With r2SCAN meta-GGA, we obtain for O$_{9}$Si$_{4}$Sn [C2, #5] a directionally averaged hole effective mass (harmonic mean) of 2.974 m_0. Calculations on YGe3 [Cmcm] with r²SCAN-L yield a calculated band gap of 0.0 eV. With MS0, we obtain for HfS$_{2}$Se$_{2}$Sn [Imm2, #44] (remark: doubtful: it includes the strain energy of another functional's geometry) an enthalpy of formation of -0.9 eV atom⁻¹. With GFN1-xTB (tight binding), we obtain for ordered Ga$_{0.2}$Al$_{0.8}$As [I-4m2, #119] an isotropic shear modulus μ (Hill approximation) of 28.20 GPa, a Young's modulus E in the Hill approximation of 73.85 GPa, a Poisson's ratio (Hill) of 0.309, a Vickers hardness predicted by an empirical model of 4.259 GPa, a longitudinal sound velocity v$_{l}$ (polycrystalline) of 4.966 km s⁻¹ and a transverse acoustic velocity v$_{T}$ in polycrystalline form of 2.609 km s⁻¹. Calculations on S$_{2}$Se$_{4}$Sn$_{2}$Te [C2, #5] with PET-OMat-S+D3(BJ) (machine-learned potential) yield an enthalpy of formation of -0.3 eV atom⁻¹. With HSE12, we obtain for CdHg3S4 [P-43m] a calculated band gap of 1.1 eV. With optPBE-vdW, we obtain for Nb3As [Pm-3n] a lowest q = 0 optical phonon frequency ν$_{opt}$ (minus sign if imaginary) of 129.2 cm^-1. With mBEEF, we obtain for Ag$_{2}$CrS$_{4}$Ti [P2/m, #10] a net magnetization of 0.5 Bohr magnetons per atom.